{"formula": "unimolecular gas-phase decomposition of Pd(CO)2 to Pd(CO) + CO", "xc": "ωB97M-V//ωB97X-D3(BJ)", "remark": "not checked against measurements", "bond dissociation energy at 0 K [eV]": 1.26}
{"formula": "unimolecular gas-phase decomposition of MoF(NH2) to MoF + NH2", "xc": "CCSD(T)//ωB97X-D3(BJ)", "remark": "not checked against measurements", "bond dissociation energy at 0 K [eV]": 3.56}
{"formula": "the gas-phase dissociation Nb(NtBu)H2 → Nb(NtBu)H + H", "xc": "ωB97M-V//ωB97X-D3(BJ)", "remark": "not checked against measurements", "bond dissociation energy at 0 K [eV]": 3.01}
{"formula": "gas-phase dissociation MnMe → Mn + CH3", "xc": "CCSD(T)//ωB97X-D3(BJ)", "remark": "not checked against measurements; a ground state's spin is unsure", "bond dissociation energy at 0 K [eV]": 1.33}
{"formula": "the gas-phase dissociation RuF(CO)3 → RuF(CO)2 + CO", "xc": "B2GP-PLYP-D3(BJ)//ωB97X-D3(BJ)", "remark": "not checked against measurements", "bond dissociation energy at 0 K [eV]": 1.10}
{"formula": "the gas-phase dissociation AlH2(iPr) → AlH(iPr) + H", "xc": "PBE0-D3(BJ)//ωB97X-D3(BJ)", "remark": "not checked against measurements", "bond dissociation energy at 0 K [eV]": 3.35}
{"formula": "gas-phase dissociation CH3CO → CMe + O", "case": "parent molecule: acetyl radical", "xc": "PBE0-D3(BJ)//ωB97X-D3(BJ)", "remark": "not checked against measurements", "bond dissociation energy at 0 K [eV]": 7.85}
{"formula": "gas-phase dissociation In(MeCp) → In + MeCp", "xc": "r2SCAN-D4//ωB97X-D3(BJ)", "remark": "not checked against measurements", "bond dissociation energy at 0 K [eV]": 2.98}